Calculated properties

Q: What does DFT-PBEsol give for BeZnSnGeP4 (space group Aem2) (remark: doubtful: it relaxed to a cell whose proportions differ from the given one's by over 8%)?
A: The formation energy is -0.17 eV atom⁻¹.

Task: estimate the SevenNet-0 (machine-learned potential) result for Ni2HgGa (space group P4_2/mmc).
Answer: formation energy -0.08 eV atom⁻¹